Computed values

Task: estimate the r2SCAN+rVV10 result for Zr(NEtMe)4 adsorbed on bare β-Si3N4(0001) (molecular adsorption, coverage 0.67 nm⁻²) (remark: not checked against measurements; partly dissociated, with a bond stretched by over 18%; the surface is metastable, as it has a lower form).
Answer: adsorption energy (negative if bound) -8.33 eV

Q: What does r2SCAN+rVV10//rev-vdW-DF2 give for CH3F* on TiSi2(131) (C54 phase, Si/Ti termination, cell with a < b < c) (remark: the same calculation in rev-vdW-DF2 missed its lab check)?
A: The adsorption energy E_ads (negative = bound) is -0.92 eV and the energy of formation from CH4(g), HF(g) and H2(g) is 0.28 eV.

Task: estimate the rev-vdW-DF2 result for O3 on the Rh(211) surface at a hexafluoroacetylacetonate precoverage of 1.7 nm⁻² (1.78 nm² cell, hfac: hexafluoroacetylacetonate) (remark: this method missed its lab check on clean surfaces; it may split as it lands; the layer has a lower arrangement that the search missed; the search may have missed a lower arrangement of the layer).
Answer: adsorption energy E_ads (negative = bound) -3.02 eV

Q: What does rev-vdW-DF2 give for Ru(acac)2(CO)2 adsorbed on Ru(0001) precovered with 15.7 Zn per nm² (1.59 nm² cell, acac: acetylacetonate) (remark: this method missed its lab check on clean surfaces)?
A: The adsorption energy E_ads (negative = bound) is -0.50 eV.

Q: What does optB88-vdW//rev-vdW-DF2 give for SiCl3N(CH3)2 adsorbed on Ni/Si-terminated NiSi(010) (axes b < a < c) (remark: the same calculation in rev-vdW-DF2 missed its lab check)?
A: The adsorption energy E_ads (negative = bound) is -0.81 eV and the formation energy against CH4(g), NH3(g), SiH4(g), HCl(g) and H2(g) is -2.02 eV.

Q: What does rev-vdW-DF2//r2SCAN+rVV10 give for SiH2I2 on clean MgO(100) (molecular adsorption, coverage 0.71 nm⁻²) (remark: not checked against measurements)?
A: The adsorption energy (negative if bound) is -1.14 eV.

Task: estimate the rev-vdW-DF2 result for Co(iPr-dad)2 adsorbed on Co/Si-terminated CoSi(100) precovered with 5.1 Cl per nm² (1.56 nm² cell, iPr-dad: 1,4-diisopropyl-1,4-diazabutadiene) (remark: this method missed its lab check on clean surfaces).
Answer: adsorption energy E_ads (negative = bound) -1.90 eV

Task: estimate the rev-vdW-DF2//r2SCAN+rVV10 result for CoCp(CO)2 adsorbed on hydroxylated wurtzite ZnO(0001), with 5.6 bridging OH per nm² (molecular adsorption, coverage 0.92 nm⁻²) (remark: not checked against measurements; the slab has an unscreened polarization field; a bond of the surface opens).
Answer: adsorption energy (negative if bound) -1.57 eV